First-principles data

formula & space group & case & theory & result \\
\hline
ordered Ge0.25Si0.75 & P-4m2, no. 115 & -1.5% (001) biaxial strain & sX-LDA & calculated minimum direct band gap 0.931 eV \\
ordered Cd0.4Hg0.4Zn0.2S0.2Te0.8 & Cm, no. 8 & - & r2SCAN meta-GGA & harmonic mean of the directional hole effective masses 0.107 m₀; highest Γ-point phonon frequency of the simulation cell 286.0 cm^-1; mixing energy relative to Cd4ZnSTe4 and Hg4ZnSTe4 in the Cm structure 6.546 meV per atom \\
AsGa2N & P-4m2, no. 115 & - & CAM-B3LYP+SOC & calculated bandgap 3.10 eV \\
Cs2F6RbW & Fm-3m, no. 225 & - & r2SCAN+D3(BJ)+SOC & formation energy from the elements -2.61 eV atom⁻¹ \\